Calculated properties

C54-titanium disilicide(001) (slab thickness = 8.6 Å) was studied in DFT-PBE, where its electronic DOS in a window of about ±0.2 eV centered on the Fermi energy equals 0.807 states/eV per atom.

Within PW91, GdLi(110) (#221) (slab thickness = 5.2 Å) (remark: doubtful) is found to have an electronic DOS in a window of about ±0.2 eV centered on the Fermi energy of 1.249 states/eV per atom and a DOS spin polarization near EF of -1.11 %.